Calculated properties

Nb in place of one Si atom 0.5 Å below the Si-terminated tetragonal MoSi2(112) surface, Nb relaxes off the site by RPBE on rescaled rev-vdW-DF2 geometries (remark: the same calculation in rev-vdW-DF2 missed its lab check on pure metals) → substitution energy of Nb for Si relative to bulk Nb and bulk Si 0.94 eV, segregation energy relative to the equivalent site 4.4 Å below the surface (negative if this site is favored) -0.59 eV
Ge-substituted θ-CuAl2(001) (Al-terminated, one Al → Ge, site depth 2.3 Å) by BEEF-vdW on rescaled rev-vdW-DF2 geometries (remark: the same calculation in rev-vdW-DF2 missed its lab check on pure metals) → substitution energy of Ge for Al relative to bulk Ge and bulk Al 0.56 eV
one oxygen atom incorporated on the aluminum sublattice of RuAl at 4.2 Å below the Al/Ru-terminated (110) face, off-site relaxation of O by RPBE on rescaled rev-vdW-DF2 geometries (remark: the same calculation in rev-vdW-DF2 missed its lab check on pure metals) → substitution energy of O for Al (O referenced to gas-phase H2O minus H2, Al to solid Al) 4.97 eV
one chlorine atom incorporated on the tungsten sublattice of tetragonal WSi2 at 5.1 Å below the silicon-terminated (112) face, off-site relaxation of Cl by r²SCAN+rVV10 on rescaled rev-vdW-DF2 geometries (remark: the same calculation in rev-vdW-DF2 missed its lab check on pure metals) → energy to replace one tungsten atom with chlorine, referred to gaseous HCl less half a molecule of H2 and to solid tungsten 6.60 eV
single F_Si defect 3.2 Å beneath the Si-terminated Mo3Si(110) surface by rev-vdW-DF2 (remark: this method missed its lab check on pure metals) → energy to replace one silicon atom with fluorine, referred to gaseous HF less half a molecule of H2 and to solid silicon 4.76 eV
single Cu_Si defect 1.5 Å beneath the Si-terminated IrSi(011) surface, shortest axis b, longest axis c by RPBE on rescaled rev-vdW-DF2 geometries (remark: the same calculation in rev-vdW-DF2 missed its lab check on pure metals) → substitution energy of Cu for Si relative to bulk Cu and bulk Si 2.39 eV, segregation energy relative to the equivalent site 4.5 Å below the surface (negative if this site is favored) -0.17 eV
Si-terminated CoSi2(111) with one Si atom in the surface plane replaced by H, H sits at the side of the vacancy, whose formation is included by r²SCAN+rVV10 on rescaled rev-vdW-DF2 geometries (remark: the same calculation in rev-vdW-DF2 missed its lab check on pure metals; the thin clean slab is slightly more stable with its upper planes slid; metastable, as the impurity lies lower away from the site) → substitution energy (H taken from gaseous ½ H2, Si returned to solid Si) 1.46 eV, segregation energy relative to the equivalent site 6.1 Å below the surface (negative if this site is favored) -0.87 eV
one chlorine atom incorporated on the aluminum sublattice of Al3Sc at 2.5 Å below the Al/Sc-terminated (111) face by rev-vdW-DF2 (remark: this method missed its lab check on pure metals) → energy to replace one aluminum atom with chlorine, referred to gaseous HCl less half a molecule of H2 and to solid aluminum 1.07 eV, segregation energy relative to the equivalent site 4.9 Å below the surface (negative if this site is favored) -0.39 eV